* PdCu2Au2Zn2 (space group C2/m): r²SCAN elastic stiffness constant C46 9.5 GPa
* LiNa2PS4 (space group I-42m, no. 121): r²SCAN density of states effective mass for electrons 0.66 mₑ, effective conduction band density of states (300 K) 1.3e+19 per cm³, energy separation to the next conduction band 1.65 eV, effective mass (holes) 1.4 mₑ, hole DOS mass m_dh 2.4 mₑ, effective valence band density of states (300 K) 9.5e+19 per cm³
* FeOCl (space group Pmmn): r²SCAN+U+rVV10 number of 3d electrons per iron atom in filled states 5.7, barycentre of the filled part of the Fe 3d band referenced to the valence band edge E_v -5.72 eV, number of 2p electrons per oxygen atom in filled states 5.2, barycentre of the filled part of the O 2p band referenced to the valence band edge E_v -3.01 eV, number of 3p electrons per chlorine atom in filled states 5.5, barycentre of the filled part of the Cl 3p band referenced to the valence band edge E_v -1.99 eV
* Ba2S6VZr (space group Fm-3m, no. 225): r²SCAN C_abs/V of a small sphere in water (400–700 nm) 11 μm²/μm³, C_abs/V of a small sphere in water (700–1350 nm) 5.3 μm²/μm³
* GaPd4Si (space group Pnma, no. 62): r²SCAN ω_p 4.60 eV, root mean square (RMS) electron velocity on the Fermi surface 6.14 ×10⁵ m/s, ρλ 15.2 ×10⁻¹⁶ Ω m², min. plasma freq. 3.95 eV, largest principal plasma frequency 5.42 eV, resistivity–mean free path product along the best axis 11.1 ×10⁻¹⁶ Ω m²
* Al2LiMgPd2 (space group P-3m1, no. 164): r²SCAN C_abs/V of a small sphere in water (400–700 nm) 25 μm²/μm³, C_abs/V of a small sphere in water (700–1350 nm) 4.1 μm²/μm³
* CaGa2Ir2Mg (space group P-3m1, no. 164): r²SCAN ε_2^inter(3 eV) 8.0, ε_2^inter(5 eV) 5.7
* SeTe (space group Fddd, no. 70): r²SCAN + spin-orbit coupling valence-band spin splitting Δ_v 0.00 meV, spin-splitting parameter α of the valence band 0.00 eV Å, spin splitting of the conduction band 0.00 meV, conduction-band spin-splitting constant α 0.00 eV Å
* Ac2CeCrO6 (space group Fm-3m, no. 225): r²SCAN+U ω_p 0.76 eV, root mean square (RMS) electron velocity on the Fermi surface 1.43 ×10⁵ m/s, ρλ 242 ×10⁻¹⁶ Ω m²
* NbFeCoAl (space group F-43m): r²SCAN R at λ = 450 nm 55 %, R at λ = 550 nm 53 %, R at λ = 633 nm 51 %, R at λ = 650 nm 51 %
* Fe2La5 (space group C2/c, no. 15): r²SCAN ρ × λ (worst axis) 51.0 ×10⁻¹⁶ Ω m²
* Ga8MgPt6 (space group R-3, no. 148): r²SCAN bulk modulus B_0 149 GPa
* GaMn5Ti6 (space group Immm, no. 71): r²SCAN total magnetic moment per atom 0.42 μB per atom
* Cu3V2F12·12H2O (space group P-1, no. 2): r²SCAN+U mean atoms-in-molecules (AIM) basin volume for Cu 9.3 Å³, mean atoms-in-molecules (AIM) basin volume for V 7.8 Å³, mean atoms-in-molecules (AIM) basin volume for O 16.0 Å³, mean atoms-in-molecules (AIM) basin volume for H 1.6 Å³, mean atoms-in-molecules (AIM) basin volume for F 14.6 Å³
* ammonium fluoride-I: r²SCAN+rVV10 nearest-neighbour N–H distance 1.04 Å, nearest-neighbour H–F distance 1.65 Å
* RbRaAsS4 (space group P21/m): r²SCAN+rVV10 mean atoms-in-molecules (AIM) charge on Rb 0.85 e, mean atoms-in-molecules (AIM) charge on Ra 1.55 e, mean atoms-in-molecules (AIM) charge on As 1.18 e, mean atoms-in-molecules (AIM) charge on S -0.89 e